Within SevenNet-l3i5 (machine-learned potential), the (11-20) surface of InGaSb2 (P3m1) (6.7 Å film) is found to have a surface formation energy of 0.30 J/m^2.
orthorhombic palladium monogermanide (010) (slab thickness = 8.9 Å) was studied in r²SCAN (remark: doubtful: it includes the strain energy of another functional's geometry), where its surface formation energy equals 1.28 J/m^2.
Ga4AlP2As3 (11-20) (R3m) (slab thickness = 3.9 Å) was studied in PBEsol, where its surface formation energy equals 0.62 J/m^2.
Within PBEsol, beta-NaFeO2-type zinc germanium nitride (010) (slab thickness = 9.6 Å) is found to have a surface formation energy of 1.80 J/m^2.
molybdenum monocarbide (10-10) (P6_3/mmc) (slab thickness = 5.0 Å) was studied in PBEsol, where its surface formation energy equals 2.65 J/m^2.
The (110) surface of YAuPb (F-43m) (4.8 Å film) was studied in PET-MAD-S 1.6 (machine-learned potential), where its surface formation energy equals 1.05 J/m^2.
boron thiophosphate (100) (I-4) (slab thickness = 7.9 Å) was studied in SevenNet-0+D3(BJ) (machine-learned potential), where its surface formation energy equals 0.57 J/m^2.
Within rigid-ion Morse (force field), TiGeO4 (100) (Pmn2_1) (slab thickness = 8.7 Å) is found to have a surface formation energy of 2.22 J/m^2.
AuCu2Sn3 (110) (C2/m) (slab thickness = 8.2 Å) was studied in LDA, where its surface formation energy equals 1.16 J/m^2.
The (11-20) surface of KTiPBr (R3m) (7.5 Å film) was studied in LDA (remark: doubtful: it includes the strain energy of another functional's geometry), where its surface formation energy equals 0.23 J/m^2.
matlockite-type SrFBr (100) (slab thickness = 8.3 Å) was studied in PBE, where its surface formation energy equals 0.42 J/m^2.
Within AM05, RuVO4 (100) (Cmmm) (slab thickness = 13.0 Å) (remark: doubtful: it includes the strain energy of another functional's geometry) is found to have a surface formation energy of 0.95 J/m^2.
Within PBEsol, the (0001) surface of AuCu3O2 (R-3m) (5.8 Å film) is found to have a surface formation energy of 0.46 J/m^2.
The (110) surface of TaZrCN (P4/mmm) (9.0 Å film) was studied in PET-MAD-S 1.6 (machine-learned potential), where its surface formation energy equals 1.37 J/m^2.
Within LDA, alpha-copper indium diselenide (110) (slab thickness = 4.1 Å) is found to have a surface formation energy of 0.50 J/m^2.
Within PBE, the (100) surface of Hf2TaC3 (C2/m) (20.4 Å film) (remark: doubtful: it includes the strain energy of another functional's geometry) is found to have a surface formation energy of 1.64 J/m^2.